{"compound": "orthorhombic LaZr3N5", "space_group": "#63", "system": "carriers: electrons", "method": "HSE06 with spin-orbit coupling where it matters, at 300 K", "electron density-of-states effective mass (HSE06) [m0]": 0.48}
{"compound": "orthorhombic Be2GaPN4", "space_group": "#31", "method": "HSE06 with spin-orbit coupling where it matters, at 300 K", "electron density-of-states effective mass (HSE06) [m0]": 0.43}
{"compound": "orthorhombic Cd2BeTe3", "space_group": "#36", "system": "carriers: electrons", "method": "HSE06 with spin-orbit coupling where it matters, at 300 K", "electron density-of-states effective mass (HSE06) [m0]": 0.14}
{"compound": "rhombohedral GaAl3O6", "space_group": "#146", "method": "HSE06 with spin-orbit coupling where it matters, at 300 K", "electron density-of-states effective mass (HSE06) [m0]": 0.39}